Calculated properties

We ran PBE0-D3(BJ) on r2SCAN+rVV10 geometries on one triplet O2 molecule in glassy SiO2 (single-cell bottleneck, ring: 7 Si + 7 O, centre to nearest atom of unperturbed glass: 2.1 Å, shortest contact: O–O 2.59 Å) (remark: not checked against measurements; a learned potential made the glass; the search can miss sites where the gas takes an electron or reacts) and found that its ETS − E_gas for permeation (TS: highest point of the easiest path through the glass, gas: free-gas reference state) is 0.66 eV and its percolation barrier for diffusion through the glass, measured from the deepest site is 0.89 eV.